Computed values

Ti3NiRhIrGa3 (P-6, #174); r²SCAN; interband contribution to ε2 at 3 eV 19; interband contribution to ε2 at 5 eV 10
Cr2MnGeN (I4/mcm, #140); r²SCAN; interband contribution to ε2 at 0.5 eV 28; interband contribution to ε2 at 0.75 eV 18; interband contribution to ε2 at 1 eV 25; interband contribution to ε2 at 1.25 eV 27; interband contribution to ε2 at 1.5 eV 24; interband contribution to ε2 at 2 eV 18
La3Zn9Al2 (Immm, #71); r²SCAN; interband contribution to ε2 at 0.5 eV 79; interband contribution to ε2 at 0.75 eV 57; interband contribution to ε2 at 1 eV 41; interband contribution to ε2 at 1.25 eV 35; interband contribution to ε2 at 1.5 eV 33; interband contribution to ε2 at 2 eV 29
Li2NiSi3 (P63/mmc); r²SCAN; interband contribution to ε2 at 0.5 eV 18; interband contribution to ε2 at 0.75 eV 14; interband contribution to ε2 at 1 eV 21; interband contribution to ε2 at 1.25 eV 41; interband contribution to ε2 at 1.5 eV 37; interband contribution to ε2 at 2 eV 33
TiTa3Nb3 (P2_1/m, #11); r²SCAN; interband contribution to ε2 at 3 eV 17; interband contribution to ε2 at 5 eV 19
Y2ScAl2 (P4/mbm, #127); r²SCAN; interband contribution to ε2 at 3 eV 7.3; interband contribution to ε2 at 5 eV 8.9
Ca2Ni3PdSb4 (P-4m2); r²SCAN; interband contribution to ε2 at 0.5 eV 65; interband contribution to ε2 at 0.75 eV 41; interband contribution to ε2 at 1 eV 28; interband contribution to ε2 at 1.25 eV 20; interband contribution to ε2 at 1.5 eV 13; interband contribution to ε2 at 2 eV 8.6
MnFeIr4Ga2 (P4/mmm, #123); r²SCAN; interband contribution to ε2 at 0.5 eV 14; interband contribution to ε2 at 0.75 eV 12; interband contribution to ε2 at 1 eV 17; interband contribution to ε2 at 1.25 eV 21; interband contribution to ε2 at 1.5 eV 21; interband contribution to ε2 at 2 eV 22
La6SbP2Te3 (C2/m, #12); r2SCAN+rVV10; interband contribution to ε2 at 3 eV 7.4; interband contribution to ε2 at 5 eV 8.6
SrMg11Pd (C2/m); r²SCAN; interband contribution to ε2 at 0.5 eV 133; interband contribution to ε2 at 0.75 eV 63; interband contribution to ε2 at 1 eV 36; interband contribution to ε2 at 1.25 eV 27; interband contribution to ε2 at 1.5 eV 23; interband contribution to ε2 at 2 eV 13
CuHf4S8 (F-43m, #216); r²SCAN; interband contribution to ε2 at 3 eV 7.5; interband contribution to ε2 at 5 eV 4.4
Sn4Sb2AsSe (Fmm2, #42); r2SCAN+rVV10; interband contribution to ε2 at 0.5 eV 98; interband contribution to ε2 at 0.75 eV 48; interband contribution to ε2 at 1 eV 33; interband contribution to ε2 at 1.25 eV 35; interband contribution to ε2 at 1.5 eV 38; interband contribution to ε2 at 2 eV 33
Ir4ZnB3 (Pmmm, #47); r²SCAN; interband contribution to ε2 at 0.5 eV 40; interband contribution to ε2 at 0.75 eV 20; interband contribution to ε2 at 1 eV 17; interband contribution to ε2 at 1.25 eV 16; interband contribution to ε2 at 1.5 eV 14; interband contribution to ε2 at 2 eV 13
Ba2Pt2Sb (C2/c); r2SCAN+rVV10; interband contribution to ε2 at 3 eV 10; interband contribution to ε2 at 5 eV 7.6
Ru5Rh7 (Cmmm); r²SCAN; interband contribution to ε2 at 0.5 eV 293; interband contribution to ε2 at 0.75 eV 125; interband contribution to ε2 at 1 eV 79; interband contribution to ε2 at 1.25 eV 65; interband contribution to ε2 at 1.5 eV 57; interband contribution to ε2 at 2 eV 39
Y2Ir2Zn3 (C2/m, #12); r²SCAN; interband contribution to ε2 at 3 eV 11; interband contribution to ε2 at 5 eV 7.2